Calculated properties

non-crystalline In-Zn oxide of metal composition In:Zn = 5:1, O atom (neighbours In at 2.10 Å (which has 5 O), In at 2.11 Å (5 O), In at 2.14 Å (5 O); 1.68 Å from the defect) at an O vacancy (charge +2; the missing O was bonded to 3 In and 1 Zn; nearest metals In at 2.2 Å, In at 2.3 Å, Zn at 2.7 Å, In at 2.7 Å and In at 3.4 Å), broadened by 1 eV, energy scale aligned to the experimental peak of ZnO
functional: r2SCAN with half a core hole
remark: not checked against measurements; a learned potential made the glass
peak cross-section of the O K-edge absorption (1st of 3 peaks): 1.02 Mb
peak cross-section of the O K-edge absorption (2nd of 3 peaks): 0.92 Mb
peak cross-section of the O K-edge absorption (3rd of 3 peaks): 0.46 Mb